First-principles data

- ZrGeTe (P4/nmm): r2SCAN+rVV10 net magnetization 0.00 μB/atom
- AlHf₃N₄ (Pm3̄m): r2SCAN+rVV10 net magnetization 0.00 μB/atom
- Sc4Se3S (Cmmm): r2SCAN+rVV10 net magnetization 0.00 μB/atom
- Sr₂Pd (Pnma): r²SCAN net magnetization 0.00 μB/atom
- Zr₃Ag₄ (I4/mmm): r²SCAN (remark: the magnetic order is undecided) net magnetization 0.07 μB/atom
- Rb₂Hg₃Br₈ (Cm): r2SCAN+rVV10 net magnetization 0.00 μB/atom
- Li₅Cu₂Ge₂ (P3̄m1): r2SCAN+rVV10 net magnetization 0.00 μB/atom
- HfCuSi (I4/mmm): r²SCAN net magnetization 0.00 μB/atom
- Sc₄As₃Te (Cmmm): GGA-PBEsol net magnetization 0.00 μB/atom
- SrRh₂Al₃ (Cmcm): r²SCAN net magnetization 0.00 μB/atom
- NaBiSe2 (R-3m): r²SCAN net magnetization 0.00 μB/atom
- IrAl₃₁Sb₈As₂₄ (R3m): r2SCAN+rVV10 net magnetization 0.00 μB/atom
- KLaW₂O₈ (C2/m): r2SCAN+rVV10 net magnetization 0.00 μB/atom
- Sc₂SbS (Pnma): r2SCAN+rVV10 net magnetization 0.00 μB/atom
- orthorhombic TmCrO₃: r2SCAN+U+rVV10 (remark: 4f moments left out) net magnetization 0.00 μB/atom
- Bi2Sb2Te2S (R-3m): r2SCAN+D4 net magnetization 0.00 μB/atom
- Cd₅Sn (P6̄m2): r2SCAN+rVV10 net magnetization 0.00 μB/atom
- Fe₅CoGa₆ (P2/m): r²SCAN net magnetization 0.00 μB/atom
- TiNbC (Imma): r²SCAN net magnetization 0.00 μB/atom
- Ca₂BeN₂ (I4/mmm): r²SCAN net magnetization 0.00 μB/atom
- DyCdIn (P-62m): r²SCAN (remark: 4f moments left out) net magnetization 0.00 μB/atom
- CaCdHf₂O₆ (R3): r²SCAN net magnetization 0.00 μB/atom
- HgSb₄Te₇ (P3̄m1): HSE06+D3 net magnetization 0.00 μB/atom
- Tl₂PbHfSe₄ (C2/c): r2SCAN+rVV10 net magnetization 0.00 μB/atom